First-principles data

Compound; Space group; System; Functional; Result
GeBi2Sb2Te7; P3m1; Br substituting for Te (site 5 of 7), 1 in 21; rev-vdW-DF2; "unit cell dimension a 4.384 Å; cell length c 23.44 Å; doped-site bond distance d_avg, averaged over the 6 nearest neighbours 3.231 Å; per-atom volume change ΔV/V_0 0.622 %"
H2MnO2; C2/m; neutral O vacancy, 30-atom cell; rSCAN; "calculated largest spacing between adjacent energy levels near the Fermi level 2.090 eV; calculated energy gap between occupied and unoccupied states 2.090 eV"